Computed values

HSE06+D3(BJ) gives the (0001) surface plane of quartz (SiO₂) (P3₁21, No. 152) (16.4 Å thick film) an ionization potential (IP) of 9.59 eV. When SiO2 (amorphous) is measured, the ionisation energy is 9.4 eV. HSE03 gives the (11-20) surface of ScGaN2 (P3m1) (8.4 Å film) an ionization potential (IP) of 4.80 eV. PBEsol gives the neutral V_Te defect (6-fold site) in a sheet of Bi₂Te₃ (periodic cell with 35 atoms) an ionization potential (IP) of 4.69 eV. HSE06 predicts that a nanosheet of trigonal MnCl₃ (P3₂12, No. 153) (2L) (remark: not the ground state) has an ionization potential (IP) of 8.04 eV. HSEsol predicts that the (100) surface plane of orthorhombic In₃PAsSb (Imm2, No. 44) (8.9 Å thick film) has an ionization potential (IP) of 5.15 eV. HSE06@PBE gives the (101̄0) surface plane of trigonal Ga₅AlN₆ (P31m, No. 157) (14.4 Å thick film) an ionization potential (IP) of 6.78 eV. r2SCAN gives the (100) surface plane of monoclinic ZrO₂ (C2/m, No. 12) (19.0 Å thick film) an ionization potential (IP) of 7.31 eV. PBE gives the (101) surface plane of tetragonal Bi₂O₂Te (I4/mmm, No. 139) (7.6 Å thick film) an ionization potential (IP) of 4.36 eV.